DFT results

formula; case; theory; remark; overall reaction energy per atom removed [eV]
β-ZrF4(100) with one added ZrF4 unit; reaction Zr* + 4 F* + 2 SiBr4(g) → ZrF2Br2(g) + 2 SiFBr3(g) at the added Zr atom (originally bonded to 6 F), 1.54 nm² cell; ωB97M-V//r2SCAN+rVV10; r2SCAN+rVV10 missed its lab check on which materials etch; 1.40
six-coordinate site of α-AlF3(01-12); reaction Al* + 3 F* + 2 CH3COOH(g) → Al vacancy + AlF(CH3COO)2(g) + 2 HF(g) at a top Al atom (originally bonded to 6 F), periodic surface cell, 1.92 nm² in area; HSE06-D3(BJ)//r2SCAN+rVV10; r2SCAN+rVV10 missed its lab check on which materials etch; 4.86